- ordered Hf1.75Ti0.25Ir (No. 8), short dopant–dopant distance: hybrid DFT (HSE06) (remark: doubtful: it includes the strain energy of another functional's geometry) pair association energy (negative favors association) -0.567 eV